At the HSE06 level, 3R-CuAlO$_2$ shows an electron effective mass m* of 0.68 m₀.
At the GLLB-SC level, Ba$_2$SrMgSe$_2$S$_2$ [Pm] ((1+1) SL) shows an electron effective mass m* of 0.46 m₀.
According to mBJ, CdHgS$_2$ [R3m] has an electron effective mass m* of 0.17 m₀.
According to PBEsol, CsKAu2Cl8 [P-1] (2 + 2 superlattice) (remark: doubtful) has an electron effective mass m* of 5.53 m₀.
At the optB88-vdW level, MgHgCd$_2$Se$_4$ [P222$_1$] ((2+2) SL) shows an electron effective mass m* of 0.06 m₀.
According to r2SCAN, MgPb$_2$SnSe$_2$S$_2$ [P2$_1$/m] ((2+2) SL) has an electron effective mass m* of 0.26 m₀.
At the r2SCAN level, CsRbBr$_2$Cl$_4$ [P$\bar{3}$m1] ((3+3) SL) shows an electron effective mass m* of 1.22 m₀.
According to r2SCAN, CsBaSb [P6$_3$/mmc] has an electron effective mass m* of 0.30 m₀.